Compound; Space group; Theory; Remark; Formation energy [eV per atom]
RbNaAl2Si2; P4mm; BEEF-vdW; -; -0.05
MgTaN2; R-3m; RPA@r²SCAN; -; -1.18
Cd5HgS6; P31m, trigonal; r2SCAN; -; -0.73
Na6OTe2; P-3m1; r²SCAN+D4; -; -1.18
HfGe2N4; I-42d; PBEsol; -; -0.55
Ca5SeS3Te; Cm; rev-vdW-DF2; doubtful: it includes the strain energy of another functional's geometry; -2.10
Pb3CGe2; I-4m2; HSE06; -; 0.83
ordered Y2Si0.5Ge0.5S; I-4m2, tetragonal; SCAN+rVV10; -; -1.71